Calculations on a Ge dangling bond (backed by two Si and one Ge) with Sb in place of the Ge near the interface of SiO2 on relaxed Si0.5Ge0.5(001) (0.9 angstroms inside the Si₀.₅Ge₀.₅ from interface 1) with HISS (remark: one site in one model; one charge is only metastable; the same calculation in HSE06 missed its lab check) yield an energy of the +1/0 transition level relative to the valence-band edge of Si₀.₅Ge₀.₅ of -1.26 eV. With r2SCAN+rVV10//rev-vdW-DF2, we obtain for H2O adsorbed on Rh(211) precovered with 1.7 (EtCp) per nm² (1.78 nm² cell) (remark: the same calculation in rev-vdW-DF2 missed its lab check on clean surfaces; the slab's lower magnetic state isn't used; the clean surface's cell may differ in width) an adsorption energy penalty vs. the clean surface (positive = weaker binding) of 0.06 eV. With DFT-r2SCAN, we obtain for the Ti_Co + C_i defect complex in Co (No. 225) (supercell of 108 sites, pair distance 3.92 Å, 1 shared host neighbour, C with 6 neighbouring Co) (remark: not checked against measurements; r2SCAN overstates cobalt's moment) an Eb (positive if bound) of 0.025 eV. Calculations on Pd on Si's site in beta-Si3N4 (P63/m) (charge -2, spin 1, about Cs symmetry, nucleus: N with 3 Si at 1.74 to 1.76 Å, 3.0 Å from the atom with the most spin) with PBEsol on HSE06 geometries yield an a_iso(¹⁴N) of 2.44 MHz, a ¹⁴N anisotropic hyperfine constant b (A∥ = a + 2b) of 0.97 MHz, an e²Qq/h (¹⁴N) of -2.13 MHz and a ∫(ρ↑ − ρ↓) dV over the atom's Voronoi cell of 0.040 electrons. Calculations on vacancy-assisted Sc migration in OsAl (No. 221) (occupying the Al lattice site, associated with a missing Al atom) with RPBE on r2SCAN geometries (remark: the same calculation in r2SCAN missed its lab check; an upper bound) yield an Ea for diffusion at constant cv of 3.54 eV. Calculations on the gas-phase ion-pair formation e⁻ + TaCl4(hfac) → TaCl3(hfac)⁺ + Cl⁻ + e⁻ (hfac: hexafluoroacetylacetonato) with ωB97M-V//ωB97X-D3(BJ) (remark: not checked against measurements) yield a 0 K thermochemical threshold energy of 7.15 eV. With r2SCAN+rVV10//rev-vdW-DF2, we obtain for the reaction Ir(hfac)(CO)2(g) + 15/4 O2(g) → Ir(s) + 3 CF2O(g) + 4 CO2(g) + 1/2 H2O(g) (hfac: hexafluoroacetylacetonate) (remark: this method missed its lab check, putting depositions too far uphill) a reaction energy (electronic) of -15.85 eV, a Gibbs free energy of reaction at 200 °C and 1 bar partial pressure of each gas of -17.82 eV, a Gibbs free energy of reaction at 300 °C and 1 bar partial pressure of each gas of -18.23 eV and a Gibbs free energy of reaction at 400 °C and 1 bar partial pressure of each gas of -18.63 eV. Calculations on an In atom (bonded to 5 O; 2.72 Å from the defect) at an O vacancy holding two H (charge +2; as one H on metal and a hydroxyl; the missing O was bonded to 3 Ga; nearest metals Ga at 1.9 Å, Ga at 2.2 Å, Ga at 2.3 Å, In at 3.5 Å and Ga at 3.7 Å) in amorphous In-Ga-O with In:Ga = 1:5 with LAK on r2SCAN geometries (remark: such values missed their lab check, which had only other elements; a learned potential made the glass) yield a quadrupole coupling constant C_Q of ¹¹⁵In of 243 MHz. Calculations on a Zn atom (bonded to 3 O and 1 H; to 4 O without the defect; 1.75 Å from the defect) at interstitial H (charge -1; as H on metal; nearest metals Zn at 1.7 Å, Zn at 1.7 Å, Zn at 1.7 Å, Zn at 3.3 Å and Zn at 3.4 Å) in amorphous In-Zn-O with In:Zn = 1:5 with HSE06 on r2SCAN geometries (remark: such values missed their lab check; a learned potential made the glass; usually not the lowest form at this charge; the sign means little, as η is near 1) yield a ⁶⁷Zn NMR quadrupolar coupling parameter C_Q of -20.0 MHz. With DFT-r2SCAN, we obtain for an O atom (bonded to 3 In; 3.22 Å from the defect) at an O vacancy with one H 4.6 Å away (charge +1; as H on metal; the missing O was bonded to 1 In and 3 Zn; the metals nearest to the vacant site are Zn at 1.9 Å, Zn at 2.3 Å, In at 2.6 Å, Zn at 2.9 Å and Ga at 3.2 Å) in amorphous InGaZnO4 (cooled at 270 K/ps) (remark: such values missed their lab check; a learned potential made the glass; includes a lasting rearrangement of the glass) a ¹⁷O NMR quadrupolar coupling parameter C_Q of 5.50 MHz and a ηQ of 0.56. Calculations on an O interstitial in o-HfO₂ (No. 29) (M_tot = 0 μ_B at q = 0, M_tot = 1 μ_B at q = -1) with DFT-r2SCAN (remark: a lower electronic state was found; one charge is never the lowest (negative U); such barriers missed their lab check, and real ones can be far lower) yield a classical hole trapping barrier from configuration-coordinate potential energy curves, defect charge -1 before capture of 0.02 eV. Calculations on Ag incorporated on the Ga sublattice in monoclinic Ga₂O₃ (charge +1, spin 1/2, on the Ga site with 6 O at a mean 2.00 Å, about C1 symmetry, nucleus: Ga with 6 O at 1.93 to 2.04 Å, 4.97 Å from the atom with the most spin) with r2SCAN on HSE06 geometries yield a CQ(⁶⁹Ga) of 10.5 MHz and a ∫(ρ↑ − ρ↓) dV over the atom's Voronoi cell of -0.001 electrons. Calculations on Ti incorporated on the W sublattice in 2H-WSe₂ (No. 194) (M_tot = 0 μ_B at q = 0, M_tot = 1 μ_B at q = -1) with DFT-HSE06 (remark: the spin is unsure) yield an acceptor ionization energy (0/−) of 0.16 eV and a (0/−) thermodynamic transition level below the conduction band edge of 1.28 eV. Calculations on an O vacancy with added 2 F (charge 0; 0.2 Å into the Si0.75Ge0.25 from the Si0.75Ge0.25/SiO2 interface at the channel's upper face; nearest its centre are Si at 1.0 Å, F at 1.4 Å and O at 1.7 Å) in a stack of HfO₂/SiO₂ on s-Si₀.₇₅Ge₀.₂₅(001) (pseudomorphic to Si) with PBEsol on HSE06 geometries (remark: atoms' shifts narrowly missed their lab check; one small model of the interface; the alloy is an ordered stand-in) yield a defect-induced initial-state Si 2p core-level shift for one atom 4.4 Å from the defect center of -0.05 eV, a defect-induced initial-state O 1s core-level shift for one atom 4.7 Å from the defect center of -0.32 eV, a defect-induced initial-state Si 2p core-level shift for one atom 4.7 Å from the defect center of 0.09 eV, a defect-induced initial-state Si 2p core-level shift for one atom 5.0 Å from the defect center of -0.02 eV, a defect-induced initial-state Si 2p core-level shift for one atom 5.1 Å from the defect center of -0.10 eV and a defect-induced initial-state Si 2p core-level shift for one atom 5.2 Å from the defect center of -0.06 eV. With PBEsol ΔSCF on r2SCAN+rVV10 geometries, we obtain for a surface Zn atom (bonded to 3 O, and to O of the adsorbate; level with the adsorbate-free surface's top heavy atom) beside the adsorbed product of the step MeOH → OMe* + H* (MeOH dissociates at a bond to H) on bare (101̄0) facet of hexagonal wurtzite ZnO (coverage = 0.75/nm2) (remark: the product may have lower forms) a zinc 2p3/2 core-electron binding energy shift (ΔCEBE) from the same level in the substrate of 0.57 eV. Calculations on an O vacancy near the interface of SiO2 on relaxed Si0.25Ge0.75(001) (2.9 Å into the amorphous SiO2 from interface 2, at a site bonded to 2 Si, Fermi level at the VBM of Si0.25Ge0.75, against O2 molecules) with HISS (remark: one site in one model; not checked against measurements) yield a defect formation energy E_f for q = +2 of 8.71 eV, a defect formation energy E_f for q = +1 of 8.50 eV and a defect formation energy E_f for q = 0 of 5.42 eV.